Task: estimate the r2SCAN result for the (1 0 0) TaHfVO6 surface (P4_2nm) (film thickness 9.5 Å).
Answer: VBM depth below vacuum 5.34 eV

Task: estimate the r2SCAN result for the (100) surface of Cs2AuMnBr6 (I4/mmm) (15.4 Å film).
Answer: VBM depth below vacuum 6.36 eV